First-principles data

Q: What does HSE06 + spin-orbit coupling give for hole carriers in SnBeAg2S4 (No. 121)?
A: The Seebeck coefficient at 600 K (doping 1e+18 per cm³) is 698 μV/K, the Seebeck coefficient at 600 K (doping 1e+19 per cm³) is 500 μV/K, the Seebeck coefficient at 600 K (doping 1e+20 per cm³) is 307 μV/K and the Seebeck coefficient at 600 K (doping 1e+21 per cm³) is 138 μV/K.

Q: What does HSE06 + spin-orbit coupling give for hole carriers in InYLa2O6 (No. 14)?
A: The Seebeck coefficient at 600 K (doping 1e+18 per cm³) is 764 μV/K, the Seebeck coefficient at 600 K (doping 1e+19 per cm³) is 566 μV/K, the Seebeck coefficient at 600 K (doping 1e+20 per cm³) is 370 μV/K and the Seebeck coefficient at 600 K (doping 1e+21 per cm³) is 187 μV/K.

Task: estimate the HSE06 + spin-orbit coupling result for conduction electrons in nitratine (NaNO3).
Answer: Seebeck coefficient at 600 K (doping 1e+18 per cm³) -705 μV/K, Seebeck coefficient at 600 K (doping 1e+19 per cm³) -507 μV/K, Seebeck coefficient at 600 K (doping 1e+20 per cm³) -310 μV/K and Seebeck coefficient at 600 K (doping 1e+21 per cm³) -128 μV/K

Task: estimate the r²SCAN + spin-orbit coupling result for hole carriers in CdHg2S3 (No. 9) (remark: The undoped crystal's own electrons and holes change the coefficient by 10 μV/K or more up to 10¹⁹ per cm³ at 600 K and up to 10¹⁹ at 900 K, and the second set's often at heavier doping and lower temperature too. Those values, of which some even have their sign reversed, hang on the gap, and on giving electrons and holes the same relaxation time. r2SCAN usually makes a gap too narrow. HSE06 gives these bands a gap of 0.94 eV).
Answer: Seebeck coefficient at 600 K (doping 1e+18 per cm³) 13 μV/K, Seebeck coefficient at 600 K (doping 1e+19 per cm³) 445 μV/K, Seebeck coefficient at 600 K (doping 1e+20 per cm³) 275 μV/K and Seebeck coefficient at 600 K (doping 1e+21 per cm³) 105 μV/K